First-principles data

With r²SCAN, we obtain for Sr4Ce4O13 [P1] a bulk modulus of 119 GPa.
Calculations on pyrochlore V2Y2O7 with r²SCAN yield a net magnetic moment of 0.18 μB/atom.
With r2SCAN+rVV10, we obtain for UTl2Cl5 [Pnma] a bulk modulus of 26 GPa.
With r2SCAN+rVV10, we obtain for Tm7P3S6 [P-31m] a bulk modulus of 69 GPa.
With r²SCAN, we obtain for interstitial He in Sc3ZrN [Pm-3m] a binding energy of one added He atom of -2.06 eV, a volume that one added He atom takes up of 4.4 Å³ and a change of the cell's net moment with one He atom added of 0.65 μB.
Calculations on GaNi2Y4Ge4 [C2/m] with r²SCAN yield a volume of 19.3 Å³/atom.
With r²SCAN, we obtain for the (211) surface plane of GaFeIr2 [Fm-3m] a work function of 4.64 eV.
Calculations on Hf2Ti9SbO24 [P2] with HSE yield a computed band gap of 2.12 eV.